Computed values

gas-phase reaction PH2(tBu) → PH3 + Me2C=CH2 by r²SCAN-D4//PBE0-D3(BJ) (remark: not checked against measurements) → enthalpy of activation at 298 K (one step) 243.2 kJ/mol
bare W(110), reaction MoOF4 → MoF4* + O* at a full inhibitor layer of acetic acid (bound by AcOH → C2H3O2* + ½ H2; 7.4 per nm²), less one molecule per cell,, 1.48 nm² cell by r²SCAN+rVV10 (remark: not checked against measurements; the inhibitors move aside, over an unknown barrier) → ETS relative to the separated reactants -2.10 eV, activation barrier relative to the adsorbed state 0.03 eV, ΔETS, inhibited minus uninhibited surface, each at its best site 2.17 eV, reaction energy to the adsorbed products, relative to the separated reactants -2.54 eV
an isolated pair of neutral N and Lu atoms, lowest electronic state found, relative to the separate atoms by scalar-relativistic MP2 (remark: not checked against measurements) → interaction potential at an internuclear distance of 1.6 Å -2.628 eV
Ni12P7Y2 [No. 174], geometry optimized at the r²SCAN level by r²SCAN+SOC + Boltzmann transport with a constant mean free path (remark: not checked against measurements) → transverse orbital magnetoresistance ratio averaged over three axes for field times mean free path of 100 T nm 2.3 %, transverse orbital magnetoresistance ratio averaged over three axes for field times mean free path of 1000 T nm 78 %, orbital Δρ/ρ (B ∥ I, three-axis average, Bℓ = 100 T nm) 1.1 %, orbital Δρ/ρ (B ∥ I, three-axis average, Bℓ = 1000 T nm) 23 %
substitutional F at the O site in amorphous InGaZnO4 quenched at 3 K/ps, on a threefold O site with Ga neighbors at 1.89, 1.89 and 1.92 Å in the pristine host, Fermi energy at the conduction band edge, with respect to ½F2 and ½O2 by HSE06 (relaxed in HSE06) (remark: a learned potential made the glass; not checked against measurements; one site in one model; includes a lasting rearrangement of the glass) → charged-state formation energy (q = +1) -1.00 eV, charged-state formation energy (q = -1) 0.24 eV
Al2Lu [No. 227], point defect v_Lu by r²SCAN + dilute-defect thermodynamics (remark: not checked against measurements) → E_f,eff (low T, stoichiometric composition) 1.89 eV
gaseous Si(iPr)Cl3, name: trichloro(isopropyl)silane by B2GP-PLYP-D3(BJ)//ωB97X-D3(BJ) (remark: not checked against measurements) → first vertical ionization energy 10.70 eV, AIE 9.72 eV, anion vertical detachment energy 2.40 eV
PH3 on clean Ru(0001), coverage 0.99 × 10¹⁴ cm⁻², molecular state by rev-vdW-DF2 (remark: the same calculation in r2SCAN+rVV10 missed its lab check; at best metastable, as a reacted form is lower in r2SCAN+rVV10) → adsorption energy, defined as E(adsorbate/surface) − E(surface) − E(free adsorbate) -1.64 eV